Computed values

We ran r2SCAN on K1 O12 P3 Sn4 (space group R3c) (remark: signs depend on the cell's orientation) and found that its Pockels coefficient (r13) is 1.48 pm/V, its Pockels coefficient (r51) is 0.95 pm/V, its Pockels coefficient (r33) is 0.18 pm/V and its Pockels coefficient (r22) is -0.07 pm/V. When KLaP4O12 (space group P21) is calculated with r2SCAN (remark: signs depend on the cell's orientation), the Pockels coefficient (r32) is 1.14 pm/V, the Pockels coefficient (r43) is 0.98 pm/V, the Pockels coefficient (r12) is 0.25 pm/V, the Pockels coefficient (r22) is 0.24 pm/V, the Pockels coefficient (r41) is -0.08 pm/V and the Pockels coefficient (r63) is 0.03 pm/V. We ran r2SCAN on tetragonal Y$_2$Ge$_2$O$_7$ (remark: signs depend on the cell's orientation) and found that its Pockels coefficient (r41) is -0.03 pm/V. When ordered Mg$_{0.25}$Zn$_{0.75}$S (space group P$\bar{4}$3m) is calculated with r2SCAN (remark: signs depend on the cell's orientation), the Pockels coefficient (r41) is -1.35 pm/V. We ran r2SCAN on La1 O4 Ta1 (space group Cmc2$_1$) (remark: signs depend on the cell's orientation) and found that its Pockels coefficient (r51) is -12.8 pm/V, its Pockels coefficient (r33) is -9.04 pm/V, its Pockels coefficient (r13) is -4.37 pm/V, its Pockels coefficient (r23) is -2.26 pm/V and its Pockels coefficient (r42) is -0.37 pm/V. When In1 P1 is calculated with r²SCAN and r²SCAN+rVV10 (remark: signs depend on the cell's orientation), the Pockels coefficient (r41) is -2.42 pm/V. We ran r2SCAN on Nb4 O11 Sr1 (space group P6$_3$22) (remark: signs depend on the cell's orientation) and found that its Pockels coefficient (r41) is -2.67 pm/V. We ran r2SCAN on Ge2 Hf1 O7 Sr1 (space group C2) (remark: signs depend on the cell's orientation) and found that its Pockels coefficient (r43) is -2.17 pm/V, its Pockels coefficient (r32) is -1.81 pm/V, its Pockels coefficient (r41) is 1.47 pm/V, its Pockels coefficient (r52) is 0.83 pm/V, its Pockels coefficient (r61) is 0.80 pm/V and its Pockels coefficient (r22) is -0.41 pm/V.